Calculated properties

We ran r2SCAN+rVV10 on a Pm (0001)/cubic NbN (100) stack and found that its work of separation is 2.43 J/m², its shortest distance across is 2.42 Å and its contact potential is 0.20 eV.
When a Cr3Si (110)/SrPd2 (110) stack is calculated with r2SCAN+rVV10, the work of separation is 3.46 J/m², the shortest distance across is 2.50 Å and the contact potential is 0.38 eV.
We ran r2SCAN+rVV10 on a MgB2 (10-11)/Sb (0001) stack and found that its work of separation is 0.90 J/m², its shortest distance across is 2.31 Å and its contact potential is -0.70 eV.
We ran r2SCAN+rVV10 on a fcc Co (100)/cubic NbN (100) stack and found that its work of separation is 2.65 J/m², its shortest distance across is 2.10 Å and its contact potential is 1.53 eV.
When a triclinic HfZrO4 (001) [baddeleyite (001)]/CuBS2 (101) stack is calculated with r2SCAN+rVV10, the work of separation is 1.19 J/m², the shortest distance across is 1.31 Å and the interface dipole is -0.46 eV.
When Ni (111) on a SnO2 (100) (rutile structure) substrate is calculated with r2SCAN+rVV10 (remark: this method failed a lab check: a work of adhesion's change between two substrates), the work of separation is 1.86 J/m², the work of adhesion (at most twice the metal's surface energy) is 1.86 J/m² and the contact angle is 104 degrees.
When Pt3Sn (111) on a SiO2 (0001) (quartz structure) substrate is calculated with r2SCAN+rVV10 (remark: this method failed a lab check: a work of adhesion's change between two substrates), the work of separation is 0.35 J/m², the work of adhesion (at most twice the metal's surface energy) is 0.35 J/m² and the contact angle is 143 degrees.
We ran r2SCAN+rVV10 on a Sr2Nb5O9 (001)/TaSi2 (0001) stack and found that its work of separation is 2.28 J/m², its shortest distance across is 2.31 Å and its contact potential is -1.57 eV.
We ran r2SCAN+rVV10 on a Pt2Si (112)/NbGe2 (10-10) stack and found that its work of separation is 2.83 J/m², its shortest distance across is 2.43 Å and its contact potential is 1.55 eV.
We ran r2SCAN+rVV10 on C2/c Y2MoO6(010) on P-3m1 MgI2(0001) and found that its work of separation is 0.25 J/m², its shortest distance across is 3.24 Å and its interface dipole is 0.31 eV.
When a ZnGeN2 (010)/Si3Ge (112) [diamond structure (110)] stack is calculated with r2SCAN+rVV10, the work of separation is 2.69 J/m², the shortest distance across is 1.75 Å and the interface dipole is -0.15 eV.
When Pm-3m TbMg(110) on Pm-3m PrCd(110) is calculated with r2SCAN+rVV10, the work of separation is 2.12 J/m², the shortest distance across is 3.15 Å and the contact potential is 0.19 eV.
We ran r2SCAN+rVV10 on P63/mmc Nb2AlC(0001) on P42/mnm RuO2(101) and found that its work of separation is 5.23 J/m², its shortest distance across is 2.00 Å and its contact potential is -0.49 eV.
We ran r2SCAN+rVV10 on a Mg2Sn (110)/LaNbO4 (110) stack and found that its work of separation is 0.80 J/m², its shortest distance across is 2.00 Å and its interface dipole is 2.16 eV.
When a PtCoO2 (01-12)/NbBO4 (100) stack is calculated with r2SCAN+rVV10 (remark: this method failed a lab check: work of separation), the work of separation is 1.10 J/m².
We ran r2SCAN+rVV10 on a Pd (111)/GeS (100) stack (remark: this method failed a lab check: work of separation) and found that its work of separation is 1.78 J/m².